Simulation summary

CoPt₂Ni (P4/mmm) by WC (remark: doubtful) -> magneto-crystalline anisotropy energy per atom (positive values indicate an easy axis) 0.830 meV atom⁻¹, E_MCA/V (easy axis positive) 10.21 MJ/m³
1T-VTe2 (P-3m1), -1.5% biaxial strain in the (0001) plane by rev-vdW-DF2 (remark: doubtful) -> magneto-crystalline anisotropy energy per atom (positive values indicate an easy axis) -0.188 meV atom⁻¹
Sc₂FeCo₃ (R3̄m), +1.6% (0001) biaxial strain by DFT (LDA) (remark: doubtful) -> magneto-crystalline anisotropy energy per atom (positive values indicate an easy axis) -0.085 meV atom⁻¹, E_MCA/V (easy axis positive) -1.068 MJ/m³, mL (most magnetic element) 0.037 Bohr magnetons, strain energy 5.796 meV atom⁻¹, mean in-plane normal stress in the tension-positive convention 4.425 GPa
Mn₃Ga (P6₃/mmc), P = 6 GPa by DFT (LDA) (remark: not the ground state; doubtful) -> magneto-crystalline anisotropy energy per atom (positive values indicate an easy axis) -0.146 meV atom⁻¹, E_MCA/V (easy axis positive) -2.177 MJ/m³, mL (most magnetic element) 0.007 Bohr magnetons [experiment: Mn3Ga (D0_22, I4/mmm) at ambient pressure: magnetic anisotropy constant 1 MJ/m³ (298 K)]
MnPt2Al (Cmmm), +3% biaxial strain in the (010) plane, other dimensions held by DFT-PBEsol (remark: not the ground state; doubtful) -> magneto-crystalline anisotropy energy per atom (positive values indicate an easy axis) -0.137 meV atom⁻¹, E_MCA/V (easy axis positive) -1.458 MJ/m³
RuFeCu4 (Pmmm) by DFT-PBEsol (remark: doubtful) -> magneto-crystalline anisotropy energy per atom (positive values indicate an easy axis) 0.006 meV atom⁻¹, E_MCA/V (easy axis positive) 0.083 MJ/m³
FeIr4In3 (P4/mmm), +2.4% biaxial strain in the (001) plane, other dimensions held by DFT (LDA) (remark: doubtful) -> magneto-crystalline anisotropy energy per atom (positive values indicate an easy axis) 0.426 meV atom⁻¹, E_MCA/V (easy axis positive) 4.242 MJ/m³
NbMnCoPt (Pmmm) by DFT-PBEsol (remark: doubtful) -> magneto-crystalline anisotropy energy per atom (positive values indicate an easy axis) -0.114 meV atom⁻¹
Fe₂WCSn (P4/mmm), -2% (001) biaxial strain by DFT-PBEsol (remark: doubtful) -> magneto-crystalline anisotropy energy per atom (positive values indicate an easy axis) 0.247 meV atom⁻¹, E_MCA/V (easy axis positive) 3.224 MJ/m³
L10 NiPt (P4/mmm) by DFT-PBEsol (remark: doubtful) -> magneto-crystalline anisotropy energy per atom (positive values indicate an easy axis) 0.548 meV atom⁻¹, E_MCA/V (easy axis positive) 6.850 MJ/m³
Co₃Mn (P6̄m2), lattice fixed to that of Co₃Pt by DFT-PBEsol (remark: doubtful) -> magneto-crystalline anisotropy energy per atom (positive values indicate an easy axis) -0.325 meV atom⁻¹, E_MCA/V (easy axis positive) -4.392 MJ/m³
Sc₂MnAgC (P4/mmm) by DFT-PBEsol (remark: not the ground state; doubtful) -> magneto-crystalline anisotropy energy per atom (positive values indicate an easy axis) -0.090 meV atom⁻¹, E_MCA/V (easy axis positive) -0.940 MJ/m³